Simulation summary

ScGe2 (Cmcm), +3.38% shear strain between [100] and [001] by rSCAN -> density of states within about 0.2 eV of the Fermi level 0.382 states/eV per atom
CrNbF6 (P4/mmm), spins ferromagnetic by optB88-vdW (remark: doubtful: the cell isn't fully relaxed) -> calculated band gap 0.0 eV
orthorhombic FO<sub>2</sub>Pd (C222<sub>1</sub>) by DFT-r2SCAN -> density of states within about 0.2 eV of the Fermi level 0.456 states/eV per atom, shear modulus (Hill average) 27.34 GPa, Young's modulus (Hill average) 73.95 GPa, Poisson's ratio (Hill average) 0.352, longitudinal speed of sound in a polycrystal 4.592 km/s, transverse speed of sound in a polycrystal 2.193 km/s
Cd2Al2SiGeO8F2 (C2), -0.8% uniaxial strain along [010] by DFT-r2SCAN -> volume 11 Å³ per atom
rhombohedral BIn<sub>3</sub>P<sub>4</sub> (R3m) by GFN1-xTB (tight binding) -> elastic constant C11 69.09 GPa, elastic constant C12 82.04 GPa, elastic constant C13 58.98 GPa, elastic constant C33 146.3 GPa, elastic constant C44 23.13 GPa
rhombohedral Al<sub>3</sub>IrMo<sub>3</sub>Pt (R3) by DFT-HSE06 -> density of states within about 0.4 eV of the Fermi level 0.604 states/eV per atom
trigonal Al<sub>3</sub>Ni<sub>2</sub>Ru<sub>4</sub>Ti<sub>3</sub> (P-3m1), ordered P-3m1 structure with 67% unlike-atom pairs by DFT-r2SCAN -> density of states within about 0.4 eV of the Fermi level 0.470 states/eV per atom
K3Ag3SbAs (R3m) by rVV10 -> volume 30 Å³ per atom
triclinic Pt<sub>2</sub>S<sub>3</sub>Te (P-1) by r2SCAN+D3(BJ) -> density 8.186 g/cm³, mean distance to the nearest neighbour 2.431 Å, lattice constant a 6.426 Å, lattice constant b 6.592 Å, lattice constant c 7.308 Å
monoclinic Cd<sub>6</sub>S<sub>2</sub>Se<sub>3</sub>Te (Cm) by SCAN+rVV10 (remark: doubtful: it includes the strain energy of another functional's geometry) -> formation energy -0.6 eV per atom
tetragonal Cs<sub>2</sub>F<sub>4</sub>Mn (I4/mmm) by LMBJ (remark: not the ground state) -> calculated band gap 4.9 eV
NbTa2Ge2Si4 (Fmm2) by DFT-PBEsol -> formation energy -0.4 eV per atom